First-principles data

Crystal & Space group & Method & Result \\
\hline
orthorhombic SrMgAg & Pnma, No. 62 & r2SCAN meta-GGA & nearest-neighbour bond length d(Mg–Ag) 2.88 Å; nearest-neighbour bond length d(Sr–Ag) 3.31 Å \\
monoclinic Ca2Pd6Te & C2/m, No. 12 & r2SCAN meta-GGA & interband part of Im ε(ω) at a photon energy of 0.5 eV 74; interband part of Im ε(ω) at a photon energy of 0.75 eV 31; interband part of Im ε(ω) at a photon energy of 1 eV 26; interband part of Im ε(ω) at a photon energy of 1.25 eV 24; interband part of Im ε(ω) at a photon energy of 1.5 eV 20; interband part of Im ε(ω) at a photon energy of 2 eV 13 \\
monoclinic Cs3WCl2F6 & C2/m, No. 12 & r2SCAN+U & asymptotic Curie temperature -0.14 K \\
triclinic C6H6N4O2 & P-1, No. 2 & r2SCAN+rVV10 & B/G 1.72; speed of sound (longitudinal) 4.69 km s⁻¹; sound velocity v_T (shear mode) 2.69 km s⁻¹; mean sound speed 2.98 km s⁻¹; Debye temperature 429 K; minimum lattice thermal conductivity 1.3 W/(m·K) \\
tetragonal SrAuAl3 & I4mm, No. 107 & r2SCAN meta-GGA & electron occupation of the 5d subshell per gold atom 9.6; centroid of the occupied Au 5d PDOS (E_F = 0) -5.50 eV; electron occupation of the 3p subshell per aluminum atom 2.4; centroid of the occupied Al 3p PDOS (E_F = 0) -2.94 eV \\
Y2CoGa2 & C2/m & r2SCAN meta-GGA & net magnetization 0.0 μB/atom \\
TaBe3 & R-3m & r2SCAN meta-GGA & ratio of absorption cross-section to particle volume for a small sphere suspended in water at wavelengths of 400 to 700 nm 13 μm²/μm³; ratio of absorption cross-section to particle volume for a small sphere suspended in water at wavelengths of 700 to 1350 nm 4.7 μm²/μm³ \\
orthorhombic V5W6Mo & Immm, No. 71 & r2SCAN meta-GGA & electric field gradient (EFG) V_zz at molybdenum nuclei -0.33 ×10²¹ V/m²; molybdenum electric field gradient (EFG) asymmetry parameter 0.35; size of the Mo NMR quadrupolar coupling C_Q 0.176 MHz; highest Mo NQR frequency 0.052 MHz \\